{"formula": "In4Ni3", "sg": "C2/m, monoclinic", "xc": "DFT-r2SCAN", "PDOS(E_F) of nickel 3d orbitals per eV per atom of Ni": 0.54, "PDOS(E_F) of indium 5s orbitals per eV per atom of In": 0.077, "PDOS(E_F) of indium 5p orbitals per eV per atom of In": 0.32}
{"formula": "CoNi2Al3", "sg": "P4/mmm", "xc": "r2SCAN with spin–orbit coupling", "spin-only saturation magnetization μ₀M_s [T]": 0.16}